Simulation summary

When Al1 Sb1 (space group R-3m, No. 166) is calculated with GGA-PBE, the average DOS within approximately ±0.2 eV of the Fermi level is 0.537 states/eV per atom and the average Fermi velocity is 13.13 10⁵ m/s. We ran GGA-PBE on As3 Bi7 (space group Cm, No. 8) (-3% biaxial strain in the (010) plane, other dimensions held) (remark: doubtful) and found that its average DOS within approximately ±0.2 eV of the Fermi level is 0.148 states/eV per atom. When Al2 I1 Sb1 (space group P-6m2, No. 187) is calculated with r2SCAN+rVV10, the average DOS within approximately ±0.2 eV of the Fermi level is 0.393 states/eV per atom. When B1 C1 Mo1 (space group P-6m2, No. 187) is calculated with DFT-LDA, the average DOS within approximately ±0.2 eV of the Fermi level is 0.461 states/eV per atom and the average Fermi velocity is 5.870 10⁵ m/s. We ran revPBE on NiAs-type MoN (space group P63/mmc) and found that its average DOS within approximately ±0.2 eV of the Fermi level is 0.467 states/eV per atom and its average Fermi velocity is 6.951 10⁵ m/s. We ran GGA-PBE on As1 Cl2 Ge1 K1 (space group P-6m2, No. 187) (at 4.5 GPa) and found that its average DOS within approximately ±0.2 eV of the Fermi level is 1.043 states/eV per atom. When Bi2 Ni3 Sn2 (space group Cm, No. 8) (at 9 GPa) is calculated with GGA-PBE, the average DOS within approximately ±0.2 eV of the Fermi level is 0.395 states/eV per atom. We ran GGA-PBE on C3 Nb4 Ta2 (space group C2/m, No. 12) (C2/m order with 39% unlike pairs) and found that its average DOS within approximately ±0.2 eV of the Fermi level is 0.335 states/eV per atom and its energy measured from that of the C2/m ordering with an unlike-pair fraction of 50% is -0.302 meV per atom. When CuGa2SiN4 (space group P-6m2) is calculated with r²SCAN, the average DOS within approximately ±0.2 eV of the Fermi level is 0.164 states/eV per atom. We ran TPSS on famatinite Cu3SbS4 (space group I-42m, No. 121) (-1.5% biaxial strain in the (100) plane) and found that its average DOS within approximately ±0.2 eV of the Fermi level is 0.167 states/eV per atom. When B2 CoSi is calculated with GGA-PBEsol, the average DOS within approximately ±0.2 eV of the Fermi level is 0.905 states/eV per atom, the average Fermi velocity is 2.591 10⁵ m/s, the spin polarization P close to the Fermi level is -51.60 %, the maximum spin magnetic moment on a single atom is 0.437 μ_B and the relative energy vs. the P213 polymorph is 204.2 meV per atom. When alpha-MnAs (space group P63/mmc, No. 194) is calculated with optB88-vdW, the average DOS within approximately ±0.2 eV of the Fermi level is 0.717 states/eV per atom, the average Fermi velocity is 3.442 10⁵ m/s, the spin polarization P close to the Fermi level is -23.87 % and the maximum spin magnetic moment on a single atom is 2.743 μ_B. Experimentally, it has an ordered moment of 3.4 μB (NiAs type, for Mn).